Calculated properties

Fe4Co3NiB4 in Amm2, #38, neutral Fe monovacancy (V_{Fe}) (site 2 of 3), 36-atom simulation cell | HSE06 (remark: doubtful: the cells may be in different spin or electronic states, so their differences needn't come from the stated change) | DOS within ~0.4 eV of E_F 0.268 states/eV per atom | spin polarization near the Fermi level -12.08 % | total spin moment per cell 44.39 μ_B | max. atomic spin moment m_s 3.048 μ_B
Ba3Si2GeO9 in R-3m, #166 | r2SCAN | ΔH_f -2.80 eV atom⁻¹
Co3Si in Pmmn, #59 | LDA | calculated E_g 0.00 eV; vs measured: Co3Si (phase not stated): band gap 0 eV (metallic, no gap)
TaPt in P4/mmm, #123, (1 1 0) surface plane, 5.9 Å thin film | r2SCAN | average nearest-neighbor distance 2.762 Å | extent of the slab's atomic coordinates along the surface normal 3.887 Å | minimum nearest-neighbour distance 2.748 Å
Cs2NH5 in Cm, #8, (0 1 0) surface plane, 4.4 Å thin film | HSE06 | CBM depth below vacuum 0.50 eV
Ca2Ir2GaAl in C2/c, #15 | optB88-vdW | DOS within ~0.4 eV of E_F 0.410 states/eV per atom
Cu2Sn3 in P63/mmc, #194, (0001) surface plane, 6.3 Å thin film | PBEsol | E_vac − E_F 4.08 eV
TiCuAl2 in Cm, #8 | r2SCAN | DOS within ~0.4 eV of E_F 0.609 states/eV per atom